Computed values

As substituting for Al in TaCo2Al (space group Fm-3m) (1 in 8) was studied in r²SCAN, where its substitution energy equals 1.43 eV.